Computed values

## Fm-3m praseodymium dihydride (110) contact to Cm AlGa3N4 (010) [wurtzite (11-20)]
r²SCAN+rVV10 with HSE06 band edges results
remark: this method failed a lab check: a barrier's change between two metals on one substrate; 4f levels left out
electron barrier: 1.00 eV
hole barrier: 2.73 eV

## In impurity in Ni at T = 600 K
DFT (r2SCAN) results
free energy of segregation to grain boundaries: -0.761 eV
segregation energy at the deepest site: -1.08 eV
volume added per dissolved atom: 8.68 Å³

## 1L-arsenene/1L-indium monoselenide
r²SCAN+rVV10 with HSE06 band edges results
electron barrier from the lower sheet into the upper: 0.455 eV

## Pnma tin selenide (100) on Fmmm Cs2P3 (001)
r²SCAN+rVV10 results
work of separation: 0.235 J/m²
shortest distance across: 3.80 Å
interface dipole: 2.09 eV

## zirconium contact on boron phosphide (110)
DFT (r2SCAN) results
interface energy: -1.54 J/m²

## I-43d Bi4Ge3O12(100) on I-4 Cu2ZnSnS4(001), fit 2
r²SCAN+rVV10 results
work of separation: 1.03 J/m²
shortest distance across: 1.93 Å
interface dipole: 0.270 eV

## Y2N in No. 166
DFT (r2SCAN) results
remark: the crystal is unstable
energy given off on taking up solid Cu: 0.72 eV per Cu atom

## Fm-3m Au(111) on I-42d CuAlSe2(103)
r²SCAN+rVV10 with HSE06 band edges results
remark: this method failed a lab check: a barrier's change between two metals on one substrate
electron barrier: 1.40 eV
hole barrier: 0.909 eV

## Ga0.75In0.25As/Al0.125Ga0.875As0.5625Sb0.4375 interface, (001) orientation, at the in-plane lattice constant of GaAs
HSE06 + SOC results
electron barrier from the first layer into the second: 0.477 eV
hole barrier from the first layer into the second: -0.422 eV
calculated first layer's gap: 0.950 eV
calculated second layer's gap: 1.00 eV

## P6_3/mmc praseodymium (0001) on Pm-3m MgAu (110)
r²SCAN+rVV10 results
work of separation: 2.01 J/m²
shortest distance across: 2.99 Å
contact potential: -0.827 eV

## Fm-3m germanium telluride (100)/R3m potassium nitrate (11-20)
r²SCAN+rVV10 with HSE06 band edges results
valence offset (film less substrate): 3.63 eV
conduction offset (film less substrate): -1.15 eV

## Al0.9375In0.0625Sb/Ga0.75In0.25Sb interface, (001) orientation, at the in-plane lattice constant of Ga0.75In0.25Sb
HSE06 + SOC results
electron barrier from the first layer into the second: -0.718 eV
hole barrier from the first layer into the second: -0.430 eV
calculated first layer's gap: 1.47 eV
calculated second layer's gap: 0.320 eV

## P-3m1 Ag2F(01-11) on Fm-3m HfO2(111)
r²SCAN+rVV10 with HSE06 band edges results
remark: this method failed a lab check: a barrier's change between two metals on one substrate
electron barrier: 2.74 eV
hole barrier: 2.69 eV

## Pm-3n W(100) on Pm-3m Ca3SnO(100), fit 2
r²SCAN+rVV10 with HSE06 band edges results
remark: this method failed a lab check: a barrier's change between two metals on one substrate
electron barrier: 0.937 eV
hole barrier: -0.696 eV

## 1L-magnesium chloride/1L-zirconium nitride iodide
r²SCAN+rVV10 with HSE06 band edges results
electron barrier from the lower sheet into the upper: 2.41 eV

## R-3c gallium oxide (01-12)/F-43m gallium phosphide (110)
r²SCAN+rVV10 with HSE06 band edges results
valence offset (film less substrate): -3.44 eV
conduction offset (film less substrate): -1.01 eV

## P6_3/mmc Ti2AlC (0001) contact to F-43m ScAuSn (110)
r²SCAN+rVV10 with HSE06 band edges results
remark: this method failed a lab check: a barrier's change between two metals on one substrate
electron barrier: 0.241 eV
hole barrier: -0.0860 eV

## Fm-3m calcium fluoride (110) on R-3m Bi2Te2S (0001), coincidence cell 2
r²SCAN+rVV10 results
work of separation: 0.263 J/m²
shortest distance across: 3.29 Å
interface dipole: 0.145 eV

## R-3m RbSmSe2 (10-14) on F-43m aluminum phosphide (110)
r²SCAN+rVV10 results
work of separation: 0.367 J/m²
shortest distance across: 2.32 Å
interface dipole: -1.31 eV

## Fm-3m platinum (110) contact to Cmc2_1 Ge2ON2 (110)
r²SCAN+rVV10 with HSE06 band edges results
remark: this method failed a lab check: a barrier's change between two metals on one substrate
electron barrier: 2.22 eV
hole barrier: 2.24 eV

## Aea2 Si2CN4 (100)/F-43m zinc telluride (110)
r²SCAN+rVV10 with HSE06 band edges results
valence offset (film less substrate): -1.29 eV
conduction offset (film less substrate): 2.44 eV

## 1L-lanthanum oxychloride/1L-platinum disulfide
r²SCAN+rVV10 with HSE06 band edges results
electron barrier from the lower sheet into the upper: 2.12 eV

## 1L-bismuth oxychloride/1L-Bi2Te2S
r²SCAN+rVV10 with HSE06 band edges results
remark: this method failed a lab check: barrier for holes
hole barrier from the lower sheet into the upper: 2.54 eV

## P4mm lead titanate (210) on P4/nmm strontium hydride bromide (001)
r²SCAN+rVV10 results
work of separation: 0.631 J/m²
shortest distance across: 2.77 Å
interface dipole: -0.272 eV

## P4_32_12 yttrium pyrogermanate (100)/P6_3/mmc molybdenum ditelluride (0001)
r²SCAN+rVV10 with HSE06 band edges results
valence offset (film less substrate): -3.81 eV
conduction offset (film less substrate): 0.816 eV

## Fm-3m PbTe(111) on F-43m GaAs(111)B, fit 2
r²SCAN+rVV10 with HSE06 band edges results
valence offset (film less substrate): -0.837 eV
conduction offset (film less substrate): -1.76 eV

## wurtzite-derived orthorhombic zinc tin nitride in No. 33, carriers: electrons
HSE06 with spin-orbit coupling where it matters, over all directions results
mean electron effective mass: 0.13 m_e

## Fm-3m lanthanum monoselenide (100) contact to Cmce LaOS (201)
r²SCAN+rVV10 with HSE06 band edges results
remark: this method failed a lab check: a barrier's change between two metals on one substrate
electron barrier: 0.435 eV
hole barrier: 2.08 eV

## C2/m gallium oxide (100) on I-42d cadmium tin phosphide (100)
r²SCAN+rVV10 results
work of separation: 0.257 J/m²
shortest distance across: 2.67 Å
interface dipole: 0.693 eV

## Fm-3m aluminum (111) contact to Fm-3m barium magnesium tungstate (111), coincidence cell 2
r²SCAN+rVV10 with HSE06 band edges results
remark: this method failed a lab check: a barrier's change between two metals on one substrate
electron barrier: 0.274 eV
hole barrier: 4.02 eV

## arsenopyrite-type FeAsTe
DFT (r2SCAN) results
formation energy: -0.12 eV/atom

## Pnnm ruthenium diantimonide (110) on Cmc2_1 disilicon dinitride oxide (010)
r²SCAN+rVV10 results
work of separation: 1.28 J/m²
shortest distance across: 2.19 Å
interface dipole: -0.639 eV